Computed values

cubic Cr$_{2}$Ir (space group Fd-3m), neutral point defect O$_{i}$, 24-atom cell, Ir-rich; HSE (remark: doubtful: it includes the strain energy of another functional's geometry); E$_{form}$: 1.20 eV